Calculated properties

CsTc(O2)2NCl [P212121, #19]
functional: r²SCAN
mean electron effective mass: 25.00 m_e

CaGeO3 [I41/a]
functional: r²SCAN
mean electron effective mass: 0.43 m_e

Na2HgCdBr6 [R3]
functional: r2SCAN+rVV10
mean electron effective mass: 0.39 m_e

Li2Cr(PO4)2 [Cc]
functional: r2SCAN+U
mean electron effective mass: 3.60 m_e